r2SCAN gives vacancy-mediated migration of vanadium in AlIr (Pm-3m) (on the Al sublattice, in a pair with one Al vacancy) a net atomic charge of V from Bader analysis, lowest-energy state of 1.23 e, a local magnetic moment on V in the most stable configuration of 1.77 μ_B, a ΔV_rel (ground state) of -5.4 Å^3, a shortest V-Ir distance in the lowest-energy state of 2.59 Å and a shortest V-Al distance in the lowest-energy state of 2.95 Å.
r2SCAN gives an H atom (of a hydroxyl; nearest O at 0.967 and 2.26 Å; its O has In at 2.28 Å (which has 7 O), In at 2.35 Å (6 O), In at 2.58 Å (4 O)) at interstitial H (charge -1; as a hydroxyl; nearest metals In at 2.6 Å, In at 2.7 Å, In at 2.7 Å, In at 2.9 Å and In at 2.9 Å) in non-crystalline In2O3 (remark: such values missed their lab check, which had only other elements; a learned potential made the glass; metals trap two of the electrons, and in HSE06 such forms are almost never as stable as charge +1; includes a lasting rearrangement of the glass) a nuclear quadrupole coupling constant C_Q of ²H of 0.300 MHz and an EFG asymmetry parameter η of 0.03.
PBEsol on HSE06 geometries gives copper substituting for yttrium (Cu_Y) in C-type O3Y2 (charge +2, spin 1, on the Y site with 6 O at a mean 2.28 Å, about C1 symmetry, nucleus: Cu with 4 O at 1.85 to 1.90 Å, part of the defect, 3.05 Å from the atom with the most spin) (remark: not checked against measurements; a lower, rearranged state exists) a ⁶³Cu quadrupole coupling constant CQ of 67.9 MHz.
RPBE on r2SCAN+rVV10 geometries predicts that single Cd atom on Se-deficient freestanding monolayer 1T-HfSe2, one Se atom removed from the top surface (remark: not checked against measurements; assumes that the spin changes freely) has a through-sheet diffusion barrier from above, starting at the landing site of 2.88 eV and an out-of-plane diffusion barrier across the sheet from the bottom side, from the landing site of 2.31 eV.
LDA gives rock-salt-structured MgO with Mg-site Be substitution (4 in 16 f.u.) ((001)-oriented film, +1% biaxial epitaxial strain, one SQS supercell, P1 symmetry, apc ≤ bpc) (remark: the same calculation in r2SCAN+rVV10 missed its lab check; r2SCAN+rVV10 missed a lab check of how strain shifts anatase's soft mode) a soft-mode wavenumber along c of 392 1/cm, a soft-mode fraction of the ionic dielectric tensor component ε_ion,aa of 0.10 and a soft-mode fraction of the ionic dielectric constant along b of 0.09.
ωB97M-V/SMD//B3LYP-D4 with no outer waters predicts that the aqueous conversion of [Fe(C2H4NO2)2(H2O)2] (octahedral, quintet, ligand bound by 2 amine N and 2 carboxyl O) to [Fe(C2H4NO2)2(H2O)3] (octahedral, quintet, ligand bound by 2 amine N and 1 carboxyl O) (balanced by liquid water; ligand, in any protonation state: glycinate) (remark: not checked against measurements) has a ΔG°(25 °C) of 27.1 kJ mol⁻¹.
ωB97M-V//ωB97X-D3(BJ) gives gaseous Cr(CO)4(NH3) (name: amminetetracarbonylchromium) a ΔE_relax (anion, neutral geometry → anion geometry) of -0.18 eV.
rev-vdW-DF2 predicts that SiCl2F2 adsorbed on the Co/Si termination of CoSi2(110) has an intra-adsorbate F–Si bond length of 1.58 Å and a d_max(Si-Cl) within the adsorbate of 2.03 Å.
HSE06 predicts that W on In's site next to a vacancy of Ga in InGaZnO4 (P2/m) (with its cations ordered, on the In site with 6 O neighbours at a mean 2.19 Å, net spin 1 μB at charge +1 and 0 μB at charge 0, in a metastable form at charge +1) (remark: the same atoms are lower as another defect; the carrier changes its orbital on the way; such barriers missed their lab check, and real ones can be far lower) has an Eb,n (classical, CC diagram, q = +1 before capture) of 0.18 eV, an electron capture barrier from Marcus theory (initial charge state +1) of 0.34 eV and an Eb (Marcus), hole capture, q = 0 of 0.00 eV.
PBEsol on HSE06 geometries gives the silicon-beryllium pair (Si_B–Be_B) in hexagonal BN (at the measured lattice, charge +1, spin 1/2, about C1 symmetry, nucleus: N with 2 B at 1.45 to 1.46 Å and 1 Be at 1.58 Å, with the most spin) a ¹⁴N isotropic hyperfine coupling constant of 6.67 MHz, a dipolar hyperfine coupling T of ¹⁴N (A∥ = A_iso + 2T) of 14.9 MHz, a ¹⁴N NQCC of 3.42 MHz and a net spin within the atom's Voronoi cell of 0.308 electrons.
LAK ΔSCF on r2SCAN geometries predicts that a W atom (bonded to 1 O at 2.05 Å and 10 W at 2.70 to 3.21 Å; bonded to the added O; 4.4 Å into the electrode from the electrode's other outer plane) at interstitial O (3.6 Å into the electrode from the electrode's outer plane) in a stack of W(110)/amorphous SiO2/W(110) with an excess of 1.8 O atoms nm⁻² (remark: atoms' shifts narrowly missed their lab check; one small model of the interface; the stack has a lower, rebuilt form) has a Fermi-level-referenced W 4f7/2 binding energy (calibrated with one measured line) of 31.43 eV and a W 4f CLS vs. the average BE in the defect-free electrode interior of 0.25 eV.
rev-vdW-DF2//r2SCAN+rVV10 predicts that the etch step (*NH)(*O)SiF2 + HF(g) + NH3(g) → (*NH)SiF3 + *OH + NH3(g) (HF breaking the Si-O back bond, with NH3 as the proton's relay; once the site has reacted with 1 HF) on amorphous Si2N2O surface with 1.7 NH2/nm², 3.4 OH/nm² and 3.4 NH/nm² (at the Si initially bonded to F at 1.58 and 1.60 Å, O at 1.62 Å and N at 1.68 Å, breaking its 1.62 Å bond, 1.18 nm² cell) (remark: not checked against measurements; its edge-sharing tetrahedra may be unusually reactive; one patch of a glass that a learned potential made; one site of one small amorphous model; the surface is metastable, as it has a lower form) has a net energy change from isolated reactants to isolated products of -0.46 eV and an adsorbed product complex energy with respect to the isolated reactants of -0.66 eV.
r2SCAN gives a free-standing (110) slab, 0.8 nm thick, of Si2Ti (Cmcm) (14 atomic layers, symmetric Si termination, as-cut d12 = 0.40 Å to the subsurface Si layer) a geometry-optimised interlayer separation (layers 1 and 2 from the top) of 0.335 Å, a geometry-optimised interlayer separation (layers 2 and 3 from the top) of 0.779 Å and a geometry-optimised interlayer separation (layers 3 and 4 from the top) of 0.475 Å.
DD-r2SCAN gives the germanium-aluminum pair (Ge_Si–Al_Si) in α-quartz O2Si (P3221) (spin-polarized, total moment 1 μB at charge state 0 and 0 μB at charge state -1) (remark: such values missed their lab check) a vertical emission energy for radiative electron capture at charge state 0 of 5.75 eV, an E_abs for electron photoemission to the conduction band from q = -1 (vertical) of 8.95 eV, a vertical emission energy for radiative hole capture at charge state -1 of 1.63 eV and an E_abs for hole photoemission to the valence band from q = 0 (vertical) of 4.83 eV.
CCSD(T)//ωB97X-D3(BJ) predicts that gaseous SiCl2(NHtBu) (name: (tert-butylamido)dichlorosilicon) (remark: not checked against measurements) has a first vertical ionization energy of 7.92 eV, an AIE of 6.61 eV, an electron affinity (vertical) of 1.19 eV, an adiabatic electron affinity of 2.26 eV and a VDE (anion) of 3.23 eV.
DD-PBE0 on HSE06 geometries predicts that Hf on Zr's site next to Si on Zr's site in monoclinic ZrO2 (P21/c) (charge -1, spin 1/2, about C1 symmetry, nucleus: O with 3 Zr at 2.08 to 2.14 Å, 2.84 Å from the atom with the most spin) has a Fermi contact hyperfine coupling a_iso of ¹⁷O of -38.5 MHz, an anisotropic ¹⁷O hyperfine coupling constant b (A∥ = a + 2b) of -3.81 MHz, a ¹⁷O quadrupole coupling constant of 0.85 MHz and a net spin within the atom's Voronoi cell of 0.046 electrons.
r2SCAN+rVV10 gives single Nb atom on S-deficient freestanding monolayer 1T-SnS2, one S atom removed from the top surface (remark: this method missed its lab check) an E_ads at the most favorable site, referenced to the isolated atom, positive for binding of 8.15 eV, an E_f at the lowest-energy site (μ_Nb = bulk Nb) of -1.39 eV and an energy of the most strongly bound site measured from the adatom state on the pristine sheet of -2.72 eV.
RPBE on r2SCAN geometries gives a tin interstitial defect (Sn_i) in CTa (Fm-3m) (remark: not checked against measurements; it pushes an atom of C off its site) a heat of solution of Sn from bulk tin of 12.72 eV.
LAK on r2SCAN geometries gives a hydroxyl's H at an O vacancy holding two H (charge +2) in amorphous phase of In-Ga-Zn-O with 3:1:2 cation stoichiometry (remark: such values missed their lab check, which had only other elements; a learned potential made the glass; some sites include a lasting rearrangement of the glass) a site-averaged ²H NMR quadrupolar coupling magnitude C_Q (7 sites) of 0.233 MHz, a min. absolute ²H QCC (C_Q, 7 sites) of 0.136 MHz, a max abs(C_Q) for ²H over 7 sites of 0.304 MHz and a variability (1 SD) in the magnitude of the ²H QCC (C_Q) across 7 sites of 0.064 MHz.
r2SCAN gives Al replacing Ti at the bcc Ta(110)/C54 TiSi2(001) coincidence interface (substituting on the most open Ti site, one solute atom per 1.18 nm², matched at 6:15 surface cells, rotated by 10.7°, Ta strained by 1.6% and 0.2%, with a the shortest axis and c the longest) (remark: not checked against measurements; an idealized interface, with no sites tried inside the Ta) a ΔE_seg from a substitutional site in bulk TiSi2 (negative = attractive) of -1.95 eV.
RPBE predicts that a Ge-centred dangling bond with O₂Ge back-bonds near the interface of GeO2 on Ge(001), model #2 (1.1 Å into the amorphous GeO2 from interface 1, total charge 0, reaction: Ge-H → bare Ge + H on a nearby anion) (remark: one path at one site in one model; the products have a lower arrangement; not checked against measurements) has a reverse reaction barrier of 0.04 eV and a reaction energy, ΔE of 0.74 eV.
r2SCAN+rVV10 gives a dangling bond of O3≡Si• type near the Si(110)/SiO2 interface (4.3 Å into the amorphous SiO2 from interface 2, total charge 0, reaction: Si-H + H2O → Si-OH + H2) (remark: one path at one site in one model; may include a change elsewhere in the stack; not checked against measurements) a transition state (TS) energy with the non-interacting neutral passivated defect and H2O gas molecule as the reference of 1.01 eV and a ΔE of the final state (reference: passivated site alone at q = 0 and free H2O) of -1.11 eV.
PBEsol on r2SCAN geometries predicts that silver substituting for iridium (Ag_Ir) in IrO2 (P42/mnm) (chemical potentials bounded by the elemental phases or spontaneous vacancy formation, competing compounds not considered) (remark: not checked against measurements) has a dissolution energy of Ag from bulk Ag (Ir-rich) of 2.69 eV and a dissolution energy of Ag from bulk Ag (O-rich) of 0.04 eV.
r2SCAN+rVV10 predicts that the band of the symmetric C-H stretch of CH2 bonded to two Ir (one mode per cell) at the reacting site after the step Me* → CH2* + H* (earlier: Me is adsorbed alone) on adsorbate-free Ir(111) (slab model with a cell area of 1.0 nm²) (remark: not checked against measurements; other bonds also changed, which the equation doesn't show; the product may have lower forms) has an integrated IR absorption intensity per cell, polarised along the surface normal of 0.6 km/mol.